Computed values

## corundum (aluminum(III) oxide), interstitial Fe (Feᵢ), charge +3, spin 1/2, about Ci symmetry, nucleus: O with 4 Al at 1.85 to 1.97 Å, 3.27 Å from the atom with the most spin, mean of 2 alike
PBEsol on HSE06 geometries results
isotropic ¹⁷O hyperfine coupling a: -1.71 MHz
axial ¹⁷O hyperfine coupling b (A∥ = a + 2b): -0.74 MHz
quadrupole coupling eQVzz/h of ¹⁷O: 2.38 MHz
net spin on the atom (in its Voronoi cell): 0.003 electrons

## monoclinic hafnium(IV) oxide, interstitial Ti (Tiᵢ), charge +1, spin 1/2, about Ci symmetry, nucleus: O with 4 Hf at 2.14 to 2.24 Å, 4.81 Å from the atom with the most spin, mean of 2 alike
r2SCAN on HSE06 geometries results
remark: in a test radical the isotropic part was over 25% off the all-electron value
isotropic ¹⁷O hyperfine coupling a: -1.24 MHz
axial ¹⁷O hyperfine coupling b (A∥ = a + 2b): -0.28 MHz

## quartz-type germanium(IV) oxide, missing Ge atom (v_Ge), charge -1, spin 1/2, about C1 symmetry, nucleus: O with 1 Ge at 1.77 Å, with the most spin
r2SCAN on HSE06 geometries results
remark: this charge is never the stable one; in a test radical the isotropic part was over 25% off the all-electron value
isotropic ¹⁷O hyperfine coupling a: -93.6 MHz
axial ¹⁷O hyperfine coupling b (A∥ = a + 2b): -137 MHz

## indium gallium zinc oxide (InGaZnO₄) [No. 10], O-site P (P_O), Ga and Zn ordered in rows, charge 0, spin 1/2, on the O site with 2 Ga and 2 Zn at a mean 2.03 Å, about Cs symmetry, nucleus: O with 2 Ga at 1.86 to 1.87 Å and 1 Zn at 2.04 Å, 2.96 Å from the atom with the most spin
HSE06 results
remark: this charge is never the stable one
isotropic ¹⁷O hyperfine coupling a: -29.8 MHz
axial ¹⁷O hyperfine coupling b (A∥ = a + 2b): -6.42 MHz
quadrupole coupling eQVzz/h of ¹⁷O: 6.43 MHz
field-gradient asymmetry η: 0.39
net spin on the atom (in its Voronoi cell): 0.038 electrons
net s spin on the atom (in its PAW sphere): 0.004 electrons

## alpha-quartz SiO2 [P3221], As on Si's site next to F on O's site, charge -1, spin 1/2, about C1 symmetry, nucleus: O with 1 Si at 1.60 Å and 1 As at 1.83 Å, 1.83 Å from the atom with the most spin
DD-PBE0 on HSE06 geometries results
remark: this charge is never the stable one
isotropic ¹⁷O hyperfine coupling a: -5.29 MHz
axial ¹⁷O hyperfine coupling b (A∥ = a + 2b): -6.88 MHz
quadrupole coupling eQVzz/h of ¹⁷O: -6.70 MHz
net spin on the atom (in its Voronoi cell): 0.044 electrons

## hexagonal La2O3 [P-3m1], vacancy of O next to a vacancy of O, charge -3, spin 3/2, on the O site with 4 La at a mean 2.39 Å and the O site with 4 La at a mean 2.39 Å, about C2h symmetry, nucleus: O with 4 La at 2.33 to 2.44 Å, 4.6 Å from the atom with the most spin, mean of 4 alike
HSE06 results
remark: the ground state is unsure
isotropic ¹⁷O hyperfine coupling a: -0.41 MHz
axial ¹⁷O hyperfine coupling b (A∥ = a + 2b): -0.64 MHz
net spin on the atom (in its Voronoi cell): 0.043 electrons
net p spin on the atom (in its PAW sphere): 0.005 electrons

## sinoite (disilicon dinitride oxide), O on the N site (O_N), charge 0, spin 1/2, about C1 symmetry, nucleus: O with 2 Si at 1.62 Å, 3.78 Å from the atom with the most spin
PBEsol on HSE06 geometries results
remark: this charge is never the stable one
isotropic ¹⁷O hyperfine coupling a: -3.93 MHz
axial ¹⁷O hyperfine coupling b (A∥ = a + 2b): -0.22 MHz
quadrupole coupling eQVzz/h of ¹⁷O: -4.95 MHz
net spin on the atom (in its Voronoi cell): 0.002 electrons

## cubic diindium trioxide, In-site Fe (Fe_In), charge +1, spin 2, on the In site with 6 O at a mean 2.19 Å, about C2 symmetry, nucleus: O with 1 Fe at 1.87 Å and 3 In at 2.29 to 2.39 Å, 1.87 Å from the atom with the most spin, mean of 2 alike
PBEsol on HSE06 geometries results
isotropic ¹⁷O hyperfine coupling a: -4.00 MHz
axial ¹⁷O hyperfine coupling b (A∥ = a + 2b): 3.42 MHz
quadrupole coupling eQVzz/h of ¹⁷O: -4.31 MHz
net spin on the atom (in its Voronoi cell): 0.099 electrons